the PtCl2(CO)2/SiH2Cl2 thermal ALD process for PtSi on Si-terminated PtSi(011) (b < a < c) (doses: 10 Pa for 2 s then 100 Pa for 10 s, with 5 s purges) was studied in a mean-field microkinetic model on rev-vdW-DF2 (worse than guessing on published processes) (remark: this model missed its lab check; growth from the precursor alone may be false; the model has no sink for the precursor's carbon, so any that stays limits growth; no sign that the precursor is stable; some by-products' volatility is assumed; saturation is unsure, as dense layers rebuild the surface; rests on which adsorbates are assumed to crowd each other; a dose's limit may be the assumed depth at some temperatures), where its ALD window upper limit (scan range 50–400 °C) equals 400 °C.
Within r2SCAN-D4//ωB97X-D3(BJ), the gas-phase dissociative electron attachment e⁻ + MoCp2Br2 → MoCpBr2⁻ + Cp (remark: not checked against measurements) is found to have a minimum energy thermochemically required for the reaction at 0 K of 0.67 eV.
Within r2SCAN-D4//ωB97X-D3(BJ), the gas-phase dissociative ionization e⁻ + Sn(NH2)4 → Sn(NH2)3 + NH2⁺ + 2 e⁻ (remark: not checked against measurements) is found to have a minimum energy thermochemically required for the reaction at 0 K of 13.87 eV.
the reaction Hf(N(CH3)2)4* → Hf(CH3NCH2)(N(CH3)2)3* + H* on Hf/N-terminated HfN(100) was studied in harmonic transition-state theory on optB88-vdW//rev-vdW-DF2 (remark: the same calculation in rev-vdW-DF2 missed its lab check on barriers; the program warned about an electronic state; the barrier may be too low, as DFT didn't follow the whole path), where its log10(k_f/s⁻¹) at 200 °C equals 9.3, its log10(k_f/s⁻¹) at 300 °C equals 9.8, its log10(k_f/s⁻¹) at 400 °C equals 10.2, its base-10 logarithm of the per-site reverse rate constant in s⁻¹ at 300 °C and unit coverages equals 1.9 and its log10 γ at 300 °C, γ = reaction probability per gas-surface collision equals 0.0.
Within PBEsol ΔSCF on r2SCAN+rVV10 geometries, a C atom (in C4H11NSi; bonded to 3 H and Si) of the adsorbed product of the step O-SiMe2(NMe2)* + H → O-SiMe(NMe2)(CH2)* + H2 (earlier: SiMe2(NMe2)2 binds at O-H and loses NMe2 as HNMe2) on (101) face of alpha-cristobalite SiO2 carrying 4.9 hydroxyls per square nanometre as single silanols (coverage 0.61 per nm²) (remark: not checked against measurements; the product may have lower forms) is found to have a C 1s CLS (ref.: C bonded to 3 H and 1 Si in BDMADMS gas) of 0.35 eV.
A Si-site vacancy in hafnon (HfO4Si) (net spin 3 μB at charge +1 and 2 μB at charge 0) was studied in DD-r2SCAN (remark: the same atoms are lower as another defect; the spin is unsure; a real capture probably passes through an excited state; such barriers missed their lab check, and real ones can be far lower), where its E_b (Marcus), hole capture, q = 0 equals 0.12 eV.
Within optB88-vdW//rev-vdW-DF2, HCN_ads on tungsten (110) (remark: the same calculation in rev-vdW-DF2 missed its lab check) is found to have an E_ads (negative if bound) of -3.44 eV and a formation energy relative to CH4(g), NH3(g) and H2(g) of -0.34 eV.
Within transition-state theory on optB88-vdW//r2SCAN+rVV10, the reaction [C4H7O]* + HfCp(NMe2)3 → NMe2* + [C4H7O]Hf(C5H5)(NMe2)2* (HfCp(NMe2)3 = (cyclopentadienyl)tris(dimethylamido)hafnium) at a full inhibitor layer of butanal (bound by butanal → C4H7O* + ½ H2; 3.8 per nm²) on bare Ru(0001) (1.57 nm² cell, gas at 10 Pa) (remark: not checked against measurements; a product has no bond to the surface, and might desorb; an unconfirmed saddle; with estimated vibrations) is found to have a log10 of the net turnover frequency in s⁻¹ at 150 °C, neglecting competing reactions of -28.0, a log10 of the net turnover frequency in s⁻¹ at 250 °C, neglecting competing reactions of -24.0 and a log10 of the net turnover frequency in s⁻¹ at 350 °C, neglecting competing reactions of -21.2.
the Si(NH2)2F-NHSiH3 + H2O reaction in aqueous solution (Si–N cleavage, silicon nitride cluster model) (no further explicit waters, etchant at 1 mol/L, associative path) was studied in ωB97M-V/C-PCM//B3LYP-D4 (remark: this method missed its lab check), where its relative Gibbs energy of the post-reaction complex (25 °C, separated reactants as zero) equals -24.0 kJ/mol.
Within PW6B95-D3(BJ)//ωB97X-D3(BJ), the gas-phase ligand exchange Al(CH3)2Cl + AlH3 → AlH(CH3)Cl + AlH2(CH3) (remark: not checked against measurements) is found to have a heat of reaction ΔH at 298 K of 3.6 kJ/mol.
the Si(SiH3)F2-H + HO2⁻ reaction (aqueous Si-H oxidation, cluster model of Si) (3 further explicit waters, etchant at 1 mol/L, multistep oxidation) was studied in LC-ωPBE-D3(BJ)/SMD//B3LYP-D4 (remark: this method missed its lab check; the change with temperature is unreliable), where its decadic logarithm of the Eyring–Polanyi rate per bond in s⁻¹ at 80 °C with etchant at 1 mol dm⁻³ equals -0.3.
Within transition-state theory on r2SCAN+rVV10, the reaction MoCl5 → MoCl4* + Cl* on pristine amorphous Al2O3 (1.11 nm² cell, gas at 10 Pa) (remark: this method missed its lab check on sticking probabilities; an upper limit; no saddle was found; one patch of a glass that a learned potential made; the adsorbed molecule has a nearly broken bond) is found to have a log10 of the net turnover frequency in s⁻¹ at 150 °C, neglecting competing reactions of 4.2, a log10 of the net turnover frequency in s⁻¹ at 250 °C, neglecting competing reactions of 4.1, a log10 of the net turnover frequency in s⁻¹ at 350 °C, neglecting competing reactions of 4.1 and a log10 of the net turnover frequency in s⁻¹ at 450 °C, neglecting competing reactions of 4.1.